Simulation summary

Task: estimate the r2SCAN result for cubic cesium germanium iodide (space group Pm-3m, cubic) (remark: doubtful: differences from other cells or methods may come from unequal k-meshes, smearings or other settings).
Answer: mass density 4.596 g/cm3, avg. NN distance r_NN 3.227 Å and lattice parameter a 5.961 Å
Experiment gives CsGeI3 (Pm-3m) a = 6.05 Å (cubic perovskite, 573 K).

Q: What does PBE give for monoclinic ordered Na0.5Li0.5MnS2 (space group Pm, monoclinic)?
A: The mass density is 2.528 g/cm3, the avg. NN distance r_NN is 2.307 Å, the lattice parameter a is 6.612 Å, the lattice constant b is 3.888 Å, the unit-cell parameter c is 6.848 Å and the angle between the a and c axes of the conventional cell is 90.75 °.

Task: estimate the r2SCAN result for ScLuY2O6 (space group I-42m).
Answer: mass density 5.830 g/cm3, avg. NN distance r_NN 2.196 Å, lattice parameter a 5.849 Å, unit-cell parameter c 8.220 Å and average nearest-neighbor distance at the 6-coordinate Y site 2.179 Å

Task: estimate the PBEsol result for trigonal BeCdSeTe (space group P3m1, trigonal).
Answer: mass density 5.476 g/cm3, avg. NN distance r_NN 2.456 Å, lattice parameter a 4.060 Å, unit-cell parameter c 6.968 Å and average nearest-neighbor distance at the 4-coordinate Be site 2.416 Å

Task: estimate the r2SCAN result for PbBiScTe4 (space group I-4m2).
Answer: mass density 6.619 g/cm3, avg. NN distance r_NN 3.018 Å, lattice parameter a 6.230 Å, unit-cell parameter c 12.56 Å and average nearest-neighbor distance at the 2-coordinate Sc site 2.916 Å

Task: estimate the LDA result for La2Fe3AuSi4 (space group P-4m2) (remark: not the ground state).
Answer: mass density 7.765 g/cm3, avg. NN distance r_NN 2.482 Å, lattice parameter a 4.028 Å, unit-cell parameter c 9.948 Å and average nearest-neighbor distance at the 4-coordinate Fe site 2.306 Å

Q: What does PBEsol give for tetragonal RbCl3 (space group I4/mmm, tetragonal)?
A: The mass density is 3.032 g/cm3, the avg. NN distance r_NN is 2.979 Å, the lattice parameter a is 4.213 Å and the average nearest-neighbor distance at the 4-coordinate Cl site is 2.979 Å.

Task: estimate the PBEsol result for rhombohedral AlAg2Ba (space group R-3m, rhombohedral).
Answer: mass density 6.056 g/cm3, avg. NN distance r_NN 2.849 Å, lattice parameter a 4.579 Å, unit-cell parameter c 17.21 Å and average nearest-neighbor distance at the 6-coordinate Al site 2.686 Å

Task: estimate the PBEsol result for monoclinic Al3Ga2InSb6 (space group Cm, monoclinic).
Answer: mass density 4.933 g/cm3, avg. NN distance r_NN 2.669 Å, lattice parameter a 7.601 Å, lattice constant b 13.16 Å, unit-cell parameter c 7.612 Å and angle between the a and c axes of the conventional cell 109.5 °

Q: What does PBEsol give for ScAg2 (space group I4/mmm)?
A: The mass density is 8.014 g/cm3, the avg. NN distance r_NN is 2.878 Å, the lattice parameter a is 3.503 Å, the unit-cell parameter c is 8.805 Å and the average nearest-neighbor distance at the 14-coordinate Ag site is 3.065 Å.
In the lab, it shows a = 3.519, c = 8.992 Å (MoSi2 type).

Q: What does PBEsol give for alpha-MoB2 (space group P6/mmm)?
A: The mass density is 7.556 g/cm3, the avg. NN distance r_NN is 1.958 Å, the lattice parameter a is 3.017 Å, the unit-cell parameter c is 3.278 Å and the average nearest-neighbor distance at the 12-coordinate Mo site is 2.392 Å.
Experimentally, it has a density of 7.78 g/cm³ (AlB2 type, X-ray density) and a = 3.05 Å (AlB2 (C32) type, boron-deficient, near 70 at.% B, X-ray diffraction).

Task: estimate the rVV10 result for cubic nickel oxide (space group Fm-3m, cubic) (remark: not the ground state).
Answer: mass density 6.485 g/cm3, avg. NN distance r_NN 2.123 Å, lattice parameter a 4.245 Å and average nearest-neighbor distance at the 4-coordinate Ni site 2.123 Å
Experiment gives it a density of 6.67 g/cm³ (slightly nickel-deficient) and a = 4.17 Å (rock-salt, paramagnetic phase, approximate).

Task: estimate the LDA result for Ga3PAs2 (space group P3m1).
Answer: mass density 5.081 g/cm3, avg. NN distance r_NN 2.384 Å, lattice parameter a 3.916 Å, unit-cell parameter c 19.19 Å and average nearest-neighbor distance at the 4-coordinate Ga site 2.399 Å

Q: What does PBEsol give for InGaN2 (space group P3m1)?
A: The mass density is 6.606 g/cm3, the avg. NN distance r_NN is 1.993 Å, the lattice parameter a is 3.351 Å, the unit-cell parameter c is 5.493 Å and the mean first-shell distance ⟨R⟩ for the Ga site is 1.926 Å.

Task: estimate the PBE result for cubic PbGa3 (space group Pm-3m, cubic).
Answer: mass density 7.577 g/cm3, avg. NN distance r_NN 3.183 Å, lattice parameter a 4.502 Å and average nearest-neighbor distance at the 12-coordinate Pb site 3.183 Å

Q: What does PBEsol give for monoclinic LuGa3O6 (space group Cm, monoclinic)?
A: The mass density is 6.861 g/cm3, the avg. NN distance r_NN is 1.889 Å, the lattice parameter a is 12.62 Å, the lattice constant b is 3.170 Å, the unit-cell parameter c is 5.958 Å and the angle between the a and c axes of the conventional cell is 102.9 °.